## amorphous SiO$_2$ with 4.1 × 10¹⁴ OH groups/cm², reaction O-H* + O-Y(MeCp)2* → (O)2Y(MeCp)* + MeCpH (later ligand exchange; following O-H* + Y(MeCp)3 → O-Y(MeCp)2* + MeCpH; the grafted Y is bonded to one O and one OH of the surface), periodic cell with a 1.45 nm² cross section
transition-state theory on rev-vdW-DF2//r2SCAN+rVV10 results
remark: r2SCAN+rVV10 missed its lab check on barriers; one patch of a glass that a learned potential made; the products lie above the transition state
base-10 logarithm of the first-order rate constant in s⁻¹ from the initial state at 100 °C: 4.7
base-10 logarithm of the first-order rate constant in s⁻¹ from the initial state at 200 °C: 6.3
base-10 logarithm of the first-order rate constant in s⁻¹ from the initial state at 300 °C: 7.3
base-10 logarithm of the first-order rate constant in s⁻¹ from the initial state at 400 °C: 8.1

## o-hafnium dioxide (space group Pca2$_1$), carbon incorporated on the oxygen sublattice, O site with Hf coordination number 4 and average bond distance 2.18 Å, supercell moment 0 μB for charge +4, 1 μB for charge +3, metastable atomic arrangement for charge +4
HISS results
remark: it has rearranged away from the named sites; such values missed their lab check
PL band width W(0 K) for electron capture by the +4 state: 0.56 eV
PL FWHM (0 K, hole capture, initial charge +3): 0.59 eV

## amorphous oxide of In and Ga in the atomic ratio 1:2, Ga atom (bonded to 4 O at 1.80 to 1.90 Å) (the highest in coupling of 5 such), no defects, quench #6
r2SCAN with semicore states results
remark: such values missed their lab check; a learned potential made the glass
⁷¹Ga NMR quadrupolar coupling parameter C_Q: 23.5 MHz

## Ge(111), with one H on each top Ge atom, Cl atom (in ClMoO2; bonded to Mo) of the adsorbed product of the step Ge-H* + MoO2Cl2 → Ge-MoO2Cl* + HCl, coverage 0.80 per nm²
r2SCAN ΔSCF on r2SCAN+rVV10 geometries results
remark: not checked against measurements; the product may have lower forms; less sure, as electrons probably drifted into a level that the hole pulls down
Cl 2p3/2 binding energy shift relative to Cl bonded to Mo in gas-phase MoO$_2$Cl$_2$: -2.54 eV
electronic relaxation part of the chlorine 2p3/2 XPS shift, referenced to Cl attached to Mo in MoO$_2$Cl$_2$ vapour: -1.88 eV

## the reaction O2* → 2 O* on Rh(111) precovered with 3.0 PF3 per nm², 1.01 nm² cell
optB88-vdW//rev-vdW-DF2 results
remark: the same calculation in rev-vdW-DF2 missed its lab check on clean surfaces' barriers
reaction barrier measured from the adsorbed reactant: 0.08 eV
reverse barrier referenced to the products adsorbed separately: 2.69 eV
change in transition-state energy from the clean surface, with both energies relative to the gas: -0.01 eV

## beta-gallia, germanium–titanium defect pair (Ge$_\text{Ga}$–Ti$_\text{Ga}$), charge +1, spin 1/2, on the Ga site with 4 O at a mean 1.84 Å and the Ga site with 6 O at a mean 2.00 Å, about C1 symmetry, nucleus: Ga with 4 O at 1.83 to 1.87 Å, 3.45 Å from the atom with the most spin
DD-PBE0 on HSE06 geometries results
e²qQ/h for ⁶⁹Ga: 15.9 MHz
site spin magnetisation (Voronoi-cell integration): 0.001 electrons

## Sc-doped wurtzite ZnO with Sc on 12.5% of cation sites and charge-compensating vacancies on 6.25% of cation sites, zero stress, one Zn$_{39}$Sc$_6$O$_{48}$ special quasirandom structure (SQS), single-domain
GGA-PBEsol results
remark: not checked against measurements
e$_{33}$: 1.52 C/m²
e$_{31}$: -0.43 C/m²
e$_{15}$: -0.34 C/m²
effective piezoelectric stress coefficient e$_{31}$,f of a clamped film: -1.34 C/m²

## MgO (space group Fm-3m), Al on Mg's site next to a vacancy of Mg, charge 0, spin 1/2, about Cs symmetry, nucleus: O with 6 Mg at 2.08 to 2.16 Å, 2.92 Å from the atom with the most spin, mean of 2 alike
HSE06 results
remark: HSE06, which gave the structure, may spread the hole too far; its structure isn't quite that of the measured centre
oxygen-17 hyperfine interaction tensor eigenvalue closest to zero: 2.92 MHz
intermediate-magnitude principal value of the ¹⁷O hyperfine tensor: 2.95 MHz
¹⁷O principal hyperfine coupling constant (largest in magnitude): -12.8 MHz
core-polarization contribution to the ¹⁷O isotropic hyperfine coupling constant: 4.21 MHz

## Ca single atom on free-standing 1L h-BN with a four-atom vacancy cluster (one N plus three neighbours) terminated by 6 H, one per rim atom, at its adsorption site
r2SCAN+rVV10 results
Bader charge of Ca: 0.19 e
Hirshfeld-partitioned spin magnetization on Ca: 0.03 μ_B
net spin magnetization: 0.0 μ_B
nearest-neighbour Ca–N distance: 2.67 Å

## a free-standing (0001) film of 7 cation layers cut from wurtzite (P63mc) ZnO, 2×2 cell, with 2 × (OH⁻ added on the positive face and H⁺ added on the negative face), doped with 2 N for O and 1 O vacancy per 36 Å² cell, dopants in the outermost cation layer at the polarization's negative face
one-shot HSE06 on r2SCAN+rVV10 orbitals and geometries results
remark: the same calculation in r2SCAN+rVV10 missed its lab check; unsure, as the film's gap is nearly or fully closed in r2SCAN+rVV10 with the dopants in the middle
dopant E$_{seg}$ vs. mid-film position (favorable if negative): -1.405 eV per N

## Al$_7$GaN$_8$ (space group Cm), silver incorporated on the gallium sublattice, ordered alloy
HSE06 results
remark: less sure for a partly filled d or f shell; the host's gap may be too narrow
charge-state transition level (0/+1) referenced to the VBM: 0.94 eV
charge-state transition level (0/+1) under the CBM: 4.29 eV
charge-state transition level (−1/0) referenced to the VBM: 1.73 eV
charge-state transition level (−1/0) under the CBM: 3.50 eV
charge-state transition level (−2/−1) referenced to the VBM: 2.46 eV
charge-state transition level (−2/−1) under the CBM: 2.76 eV

## interstitially incorporated Ir in amorphous Sc$_2$O$_3$, total cell charge 0, mean over cells of the lowest-energy site
r2SCAN+rVV10 on r2SCAN geometries results
remark: not checked against measurements; a learned potential made the glass
solution energy relative to bulk Ir: 3.49 eV
solution energy relative to a free Ir atom: -4.08 eV

## Ru (hcp) sigma-7 (21$\bar{3}$0)[0001] symmetric tilt boundary containing Pd, Γ = 1/0.61 atoms/nm²
GGA-PBEsol results
remark: only its sign in r2SCAN was checked against measurements; the host has moments that may be an artifact
Rice-Wang change in work of separation per solute atom, solute left in its as-cleaved position (negative if embrittling): -0.26 eV

## AlN (aluminum nitride), iridium incorporated on the aluminum sublattice, total magnetic moment 1 μB for q = +1 and 2 μB for q = 0
DD-r2SCAN results
remark: such values missed their lab check
ΔE$_{rel}$ at q = +1, initial geometry q = 0: 0.73 eV
Huang–Rhys factor S for relaxation in charge state +1 from the geometry of charge state 0: 13
effective phonon energy ħΩ in charge state +1, along the +1/0 configuration coordinate: 48 meV
ΔE$_{rel}$ at q = 0, initial geometry q = +1: 0.76 eV
Huang–Rhys factor S for relaxation in charge state 0 from the geometry of charge state +1: 13
effective phonon energy ħΩ in charge state 0, along the +1/0 configuration coordinate: 48 meV

## amorphous In-Ga-Zn oxide (In:Ga:Zn = 3:2:1), O atom (bonded to 2 In, 1 Ga and 1 Zn; 3.50 Å from the defect) at an O vacancy (charge +2; the missing O was bonded to 1 In, 1 Ga and 1 Zn; nearest metals Ga at 2.2 Å, In at 2.5 Å, Zn at 2.6 Å, In at 3.1 Å and Ga at 3.5 Å)
LAK on r2SCAN geometries results
remark: such values missed their lab check; a learned potential made the glass
¹⁷O NMR quadrupolar coupling parameter C_Q: -2.62 MHz

## amorphous phase of MgSiO$_3$, reaction Si-O + HCl → Si-Cl + H-O of one molecule with one Si-O bond, one representative site: d(Si–O) = 1.62 Å, attacked Si neighbors 4 O, leaving O neighbors 1 Si + 2 Mg, ∠Si–O–X = 97°, 129° from this bond
PBE0-D3(BJ) on r2SCAN+rVV10 geometries results
remark: the same calculation in r2SCAN+rVV10 missed its lab check on reaction energies; a learned potential made the glass; other bonds change too; the search is unsure in glasses with a metal; the molecule splits at another bond first
ΔE$_{rxn}$ (vs. free molecule + empty glass, negative = favourable): 2.15 eV

## SiH$_4$ on Si-terminated CoSi$_2$(111) with 1.3 iPr-amd nm⁻² preadsorbed, 1.49 nm² cell, iPr-amd: N,N'-diisopropylacetamidinate
optB88-vdW//rev-vdW-DF2 results
remark: the same calculation in rev-vdW-DF2 missed its lab check on clean surfaces
surface binding energy of the adsorbate, E$_b$ (negative if bound): -0.34 eV

## Ge on Si's site near the interface of SiO2 on Si0.75Ge0.25(110) strained to Si, 0.6 Å into the amorphous SiO2 from interface 1, at a site bonded to 4 O
HSE06 results
remark: one site in one model; shallow levels aren't counted
q (E$_{VBM}$ ≤ E$_F$ ≤ E$_{CBM}$, Si$_{0.75}$Ge$_{0.25}$): 0.00 e

## NH2 adsorbed on hydroxylated α-Al2O3(1-102), with 4.1 terminal OH and 4.1 bridging OH per nm², coverage 0.82 per nm², intact
r2SCAN+rVV10 results
surface preparation energy (distortion to the adsorption geometry): 0.40 eV
ΔE$_{def}$ of the adsorbate: 0.06 eV
interaction energy of adsorbate and substrate frozen in their adsorbed geometries: -2.24 eV
E$_{ads}$,nl (nonlocal dispersion part of the adsorption energy): -0.16 eV
ΔZPE of adsorption: 0.16 eV
highest-frequency harmonic mode of the adsorbate: 3584 cm-1

## hydroxylated monoclinic ZrO2(001), with 7.5 bridging OH per nm², band of the bend of OH bonded to two Zr (the 2nd highest in wavenumber of 4 such; 3 modes per cell) at the reacting site after the step O-H* + HfCl4 → O-HfCl3* + HCl, 1.1 nm² cell
GGA-PBEsol results
remark: not checked against measurements; the product may have lower forms
infrared intensity I$_⊥$ (per cell, field perpendicular to the surface plane): 4.8 km/mol

## clean Si(100)-p(2×2) surface with asymmetric dimers, N atom (in C8H24N4Ta; bonded to 2 C and Ta, and to Si of the surface) of reacted Ta(NMe2)5 (split into C6H18N3Ta (on Si) and 2 × C2H6N (on Si)), at a coverage of 0.85/nm²
HSE06 ΔSCF on r2SCAN+rVV10 geometries results
remark: not checked against measurements; other products may be lower
nitrogen 1s core-level binding-energy shift relative to N bonded to 2 C and Ta in gaseous Ta[N(CH3)2]5, mean of 5 atoms of this kind: 1.19 eV

## Aurivillius-phase SrBi2Ta2O9 (space group Cmc21), Al on Ta's site
r2SCAN with HSE06 band edges results
remark: a further charge may be stable
upper limit of the stable charge-state range: 0.00 e
lower limit of the stable charge states: -2 e

## a-In–Ga–Zn–O with cation ratio In:Ga:Zn = 5:1:6, In atom (bonded to 5 O at 2.03 to 2.52 Å), no defects, quench #7
LAK on r2SCAN geometries results
remark: such values missed their lab check, which had only other elements; a learned potential made the glass
nuclear quadrupole interaction constant C_Q(¹¹⁵In): 246 MHz

## antipolar Pbca ZrO$_2$ co-doped with 3.12% Y on the cation sublattice and 1.56% H on the anion sublattice, unstressed, disorder represented by a single Zr$_{31}$YO$_{63}$H quasirandom cell
LDA results
remark: not checked against measurements
smallest of the three pseudocubic lattice parameters: 4.993 Å
median of the three pseudocubic lattice parameters: 5.041 Å
maximum pseudocubic lattice parameter: 5.214 Å